Computed values

Compound; Symmetry; System; Functional; Remark; Initial-state Se 3d core-level binding energy shift relative to the pristine crystal for an atom 0.7 Å from the defect center [eV]; Initial-state Se 3d core-level binding energy shift relative to the pristine crystal for an atom 2.0 Å from the defect center [eV]; Initial-state W 4f core-level binding energy shift relative to the pristine crystal for an atom 2.6 Å from the defect center [eV]; Initial-state Se 3d core-level binding energy shift relative to the pristine crystal for an atom 3.0 Å from the defect center [eV]; Initial-state Se 3d core-level binding energy shift relative to the pristine crystal for an atom 3.1 Å from the defect center [eV]; Initial-state Se 3d core-level binding energy shift relative to the pristine crystal for an atom 3.3 Å from the defect center [eV]
2H-WSe2; P63/mmc; vacancy of W next to a vacancy of W, 2H polytype, at the measured lattice, charge 0; r2SCAN meta-GGA; such values missed their lab check, which had only other elements; 0.78; 0.74; 0.19; -0.78; -0.64; 0.10